According to r2SCAN, the (10-11) surface of SrAg5 [P6/mmm, hexagonal] (top layer half a layer of Ag, then Ag and Ag) has a work function of 3.99 eV. According to r2SCAN with HSE06 band edges, cobalt replacing tantalum in gamma-TaON (site 4i at 0.19 0 0.8) has a transition level above valence band (+2/+1) of 0.20 eV, a transition level below conduction band (+2/+1) of 3.17 eV, a transition level above valence band (+1/0) of 0.75 eV, a transition level below conduction band (+1/0) of 2.62 eV, a transition level above valence band (0/-1) of 1.13 eV and a transition level below conduction band (0/-1) of 2.25 eV. At the r2SCAN with HSE06 band edges level, lithium replacing calcium in CaZr2TeO8 [Cmmm, orthorhombic] shows a zero phonon line (electron capture at charge 0) of 3.12 eV, a relaxation energy (electron capture at charge 0) of 1.75 eV, a mean phonon energy (electron capture at charge 0) of 54 meV, a lower bound on the Huang Rhys factor (electron capture at charge 0) of 32.2, a classical barrier to nonradiative capture (electron capture at charge 0) of 0.27 eV and an emission peak if radiative (electron capture at charge 0) of 1.37 eV. At the r2SCAN+rVV10 level, Al2P4S13 [P-1] shows a layer thickness between outermost nuclei of 3.13 Å, a layer spacing in the crystal of 5.77 Å and a shortest contact between layers of 3.44 Å.